Computed values

crystal; space group; case; functional; remark; result
perovskite SrTiO3; -; (110) film clamped to the lattice of CaRuO3, space group Imm2, pseudocubic axes a ≤ b; PBEsol on r2SCAN+rVV10 geometries; not checked against measurements; "avg. O Born effective charge (BEC, aa component) -3.25 e; mean O BEC along b -3.25 e; average Born effective charge of O along the c axis -3.30 e"
(10-10) surface of GaN with one OH bonded to each outermost gallium atom and one H to each outermost nitrogen atom; -; etch step *Ga + *OH + HBr(g) → *Ga-Br + H2O(g) (HBr turning OH into H2O), 0.99 nm² cell; r2SCAN+rVV10; "not checked against measurements; a higher saddle may lie on the way; the saddle covers only a later part of the step"; "ΔE‡ relative to the initial state of the path 0.33 eV; transition state energy E_TS referenced to the free reactants -0.78 eV; overall reaction barrier, taken as the greatest climb from any state to a later one on the energy profile including desorption 0.74 eV"
the reaction MoH2Cp2* → MoHCp2* + H* on Mo(110) precovered with 11.4 H per nm²; -; 1.75 nm² cell; harmonic transition-state theory on r2SCAN+rVV10//rev-vdW-DF2; "the same calculation in rev-vdW-DF2 missed its lab check on clean surfaces' barriers; an adsorbed state may be short-lived; may be too fast, as any rise to the separated fragments isn't counted"; "log10 of the forward rate coefficient in s⁻¹ at 200 °C 9.2; log10 of the forward rate coefficient in s⁻¹ at 300 °C 9.9; log10 of the forward rate coefficient in s⁻¹ at 400 °C 10.5"
lanthanum and fluorine co-doped monoclinic HfO2 (P21/c) with cation-site and anion-site dopant fractions of 3.12% and 1.56% respectively; -; stress-free, one quasi-random Hf31LaO63F cell; HSE06; not checked against measurements; calculated electronic band gap (counting any defect levels) 5.74 eV
amorphous In-Ga-Zn-O (In:Ga:Zn = 3:1:1); -; "O atom (bonded to 1 In and 3 Zn; 3.08 Å from the defect) at interstitial H (charge +1; as a hydroxyl; nearest metals Zn at 2.4 Å, Zn at 2.4 Å, In at 2.6 Å, Zn at 2.8 Å and Zn at 2.9 Å)"; r2SCAN; "such values missed their lab check; a learned potential made the glass"; "¹⁷O NMR quadrupolar coupling parameter C_Q 1.97 MHz; quadrupolar asymmetry parameter η_Q 0.22"
Cu(111) (clean surface); -; "surface Cu atom (bonded to 9 Cu, and to Ge of the adsorbate; level with the adsorbate-free surface's top heavy atom) beside reacted Ge(OMe)4 (split into C3H9GeO3 (on Cu) and CH3O (on Cu)), coverage 1.14 per nm²"; r2SCAN ΔSCF on r2SCAN+rVV10 geometries; "its lab check passed, but had no case like this; other products may be lower"; "Cu 2p3/2 core-level binding energy relative to E_F (calibrated against one experimental peak) 933.10 eV; copper 2p3/2 core-electron binding energy shift (ΔCEBE) from the same level in the substrate 0.30 eV; initial-state term of ΔE_B(Cu 2p3/2) relative to the substrate line 0.34 eV; final-state term of ΔE_B(Cu 2p3/2) relative to the substrate peak -0.04 eV"
gas-phase reaction HfEt3 → HfEt2 + Et; -; -; a collision-limit estimate on r2SCAN-D4//PBE0-D3(BJ); not checked against measurements; "upper-limit estimate of log10(k_∞ / s⁻¹) at T = 200 °C -11.1; upper-limit estimate of log10(k_∞ / s⁻¹) at T = 300 °C -5.8; upper-limit estimate of log10(k_∞ / s⁻¹) at T = 400 °C -2.1"
F/TiN(111) (1 ML, adsorbed at the next-layer N sites); -; reaction F* + HfCl4 → Cl* + HfFCl3, 0.93 nm² cell; RPBE//r2SCAN+rVV10; not checked against measurements; "E(adsorbed products) − E(separated reactants) 0.06 eV; ΔE_r for non-interacting reactants going to non-interacting products -0.17 eV; energy of desorption of the volatile product -0.23 eV"
gas-phase reaction Al(N(CH3)2)2(hfac) → Al(CH3NCH2)(hfac) + HN(CH3)2; -; hfac: hexafluoroacetylacetonate; CCSD(T)//PBE0-D3(BJ); "the same calculation in ωB97M-V missed its lab check on main-group barriers; the saddle lies below the separated products"; Eyring activation enthalpy at 298 K (single step) 234.4 kJ/mol
Mg atom inserted into amorphous Si3N4; -; mean over cells' lowest sites; PBEsol on r2SCAN geometries; "not checked against measurements; a learned potential made the glass; the guest binds to a flaw of the glass in some cells; a charge between them is left out, as it didn't stay on the guest"; transition level ε(2+/0) measured from the VBM 1.21 eV
clean (001)-oriented C54 TiSi2 surface; -; "surface Ti atom (bonded to 8 Si, and to I of the adsorbate; level with the adsorbate-free surface's top heavy atom; one of 2 alike) beside intact adsorbed SiH2I2, coverage 0.64 per nm²"; RPBE ΔSCF on r2SCAN+rVV10 geometries; "its lab check passed, but had no case like this; the thin slab distorts; the surface is metastable, as it has a lower form; at best metastable, as a reacted form is lower"; titanium 2p3/2 core-electron binding energy shift (ΔCEBE) from the same level in the substrate 0.45 eV
Si2N2O; Cmc21; N on O's site next to interstitial H, charge -1, spin 1/2, about Cs symmetry, nucleus: N with 3 Si at 1.71 to 1.76 Å, 1.76 Å from the atom with the most spin, mean of 2 alike; PBEsol on HSE06 geometries; this charge is never the stable one; "isotropic hyperfine parameter A_iso of ¹⁴N 32.6 MHz; dipolar hyperfine coupling T of ¹⁴N (A∥ = A_iso + 2T) 0.79 MHz; C_Q(¹⁴N) -2.06 MHz; local spin population from Voronoi analysis 0.041 electrons"
CH3NH2/MoSi2(110) (tetragonal phase, Mo/Si-terminated); -; -; rev-vdW-DF2; this method missed its lab check on binding energies; "adsorption Gibbs free energy ΔG_ads(T, p) at T = 200 °C and p = 10 Pa, harmonic approximation -0.11 eV; adsorption Gibbs free energy ΔG_ads(T, p) at T = 300 °C and p = 10 Pa, harmonic approximation 0.13 eV; adsorption Gibbs free energy ΔG_ads(T, p) at T = 400 °C and p = 10 Pa, harmonic approximation 0.37 eV"
adlayer of dmbd on Ru(0001); -; 1.02 nm² cell, dmbd: 2,3-dimethylbutadiene; RPBE//rev-vdW-DF2; not checked against measurements; "average E_ads at 1.0 adsorbates/nm², negative for exothermic adsorption -0.68 eV; average E_ads at 2.0 adsorbates/nm², negative for exothermic adsorption -0.30 eV; average E_ads at 2.9 adsorbates/nm², negative for exothermic adsorption 0.16 eV"
amorphous InGaZnO4 (cooled at 3 K/ps); -; O atom (bonded to 2 Ga and 1 Zn at 1.88 to 1.97 Å), defect-free, quenched sample 2; r2SCAN with semicore states; "such values missed their lab check; a learned potential made the glass"; ¹⁷O NMR quadrupolar coupling parameter C_Q 4.82 MHz
β-Si3N4(0001) with NH2 and NH coverages of 6.0 and 6.0 nm⁻²; -; etch step (*N)2(*NH)SiF + PF5(g) → (*N)2SiF2···*NH(PF4) (PF5 adding across the Si-N back bond (to *NH)), 1.50 nm² cell; r2SCAN+rVV10; "other bonds change too; the saddle covers only a later part of the step"; "Si-F distance at the transition state (a bond that the reaction forms) 1.89 Å; N-P distance at the transition state (a bond that the reaction forms) 1.69 Å; scissile F–P bond length in the transition structure 2.41 Å"